Calculated properties

* C8H8N2Br2 (space group C2/m): r2SCAN+rVV10 hole eff. mass (b direction) 7.9 m_e, hole effective mass at 11 degrees from the direction perpendicular to the bc plane 8.1 m_e, hole mass 11° off the c-axis 11 m_e
* NpKCsCl6 (space group P-31c): r2SCAN+rVV10 c-axis hole effective mass 12 m_e
* Cu2CdSnTe4 (space group I-42m): r2SCAN+rVV10 m_h* (ab plane) 0.54 m_e, c-axis hole effective mass 0.52 m_e
* Ba2PoF2 (space group I4/mmm): r2SCAN+rVV10 m_h* (ab plane) 0.50 m_e
* GaInMgF6 (space group P312): DFT (r2SCAN) m_h* (ab plane) 2.0 m_e, c-axis hole effective mass 1.4 m_e
* Ta3PuTl2O12 (space group R-3m): DFT (r2SCAN) m_h* (ab plane) 3.6 m_e, c-axis hole effective mass 1.4 m_e
* C5H11N (space group P21/c): r2SCAN+rVV10 hole eff. mass (b direction) 3.7 m_e, hole effective mass at 3 degrees from the direction perpendicular to the bc plane 4.0 m_e, hole mass 3° off the c-axis 46 m_e
* ErYCl3 (space group C2/m): r2SCAN+rVV10 hole effective mass along the a axis 1.8 m_e, hole eff. mass (b direction) 2.6 m_e
* Pb3Po2I2 (space group C2/m): r2SCAN+rVV10 hole eff. mass (b direction) 0.096 m_e, hole effective mass at 11 degrees from the crystallographic a direction 0.20 m_e, effective mass of holes at 11° to the ab-plane normal 3.1 m_e
* AuK3H4 (space group Pmmn): DFT (r2SCAN) c-axis hole effective mass 3.2 m_e, hole effective mass along the a axis 3.8 m_e, hole eff. mass (b direction) 6.7 m_e
* BSeCl (space group C2/m): r2SCAN+rVV10 hole eff. mass (b direction) 0.45 m_e, hole mass 11° off the c-axis 3.0 m_e, hole effective mass at 11 degrees from the direction perpendicular to the bc plane 8.0 m_e
* Fe2Ca9N8 (space group C2/m): DFT (r2SCAN) hole mass 7° off the c-axis 0.42 m_e, hole eff. mass (b direction) 0.50 m_e, hole effective mass at 7 degrees from the direction perpendicular to the bc plane 1.2 m_e
* MnC2O6 (space group R-3): r2SCAN+U+rVV10 m_h* (ab plane) 2.1 m_e, c-axis hole effective mass 39 m_e
* TiUNa2Se4 (space group P2/m): DFT (r2SCAN) hole eff. mass (b direction) 1.3 m_e, hole effective mass along the a axis 4.6 m_e
* K2NaRuCl6 (space group C2/m): r2SCAN+rVV10 effective mass of holes at 11° to the ab-plane normal 2.6 m_e, hole eff. mass (b direction) 3.3 m_e, hole effective mass at 11 degrees from the crystallographic a direction 5.6 m_e
* C13H15BrNO5Re (space group P-1): r2SCAN+rVV10 effective mass of holes at 10° to the ac-plane normal 14 m_e, hole mass 7° off the c-axis 49 m_e
* FeMg4O5 (space group P-1): r2SCAN+U hole effective mass m_h* at 5° to the [101] axis 11 m_e, hole effective mass m_h* at 29° to the [110] axis 16 m_e
* Sn2K3Br7 (space group I4/mmm): r2SCAN+rVV10 m_h* (ab plane) 0.096 m_e
* Ag6ClF5 (space group C2/m): DFT (r2SCAN) hole effective mass m_h* at 5° to the [10−1] axis 0.77 m_e, hole eff. mass (b direction) 2.9 m_e, hole effective mass m_h* at 14° to the [101] axis 3.3 m_e
* AlMnTlF6 (space group Imma): r2SCAN+U hole eff. mass (b direction) 45 m_e
* C16H12N2S (space group P-1): r2SCAN+rVV10 c-axis hole effective mass 3.7 m_e
* LuBiO3 (space group R-3): DFT (r2SCAN) m_h* (ab plane) 2.7 m_e, c-axis hole effective mass 8.4 m_e
* Sr4N2HBr (space group R-3m): DFT (r2SCAN) m_h* (ab plane) 12 m_e
* C2H3ClCuN (space group Pnma): r2SCAN+rVV10 hole eff. mass (b direction) 2.3 m_e, hole effective mass along the a axis 18 m_e